Simulation summary

Fe2VBr8 (space group C2/m) was studied in r2SCAN+U+rVV10, where its formation energy relative to the convex hull equals 73 meV/atom and its ρ equals 4.11 g/cm³. K2NiTiS4 (space group C2/c) was studied in r2SCAN+rVV10, where its formation energy relative to the convex hull equals 50 meV/atom, its E_coh per atom equals 4.27 eV/atom and its ρ equals 2.56 g/cm³.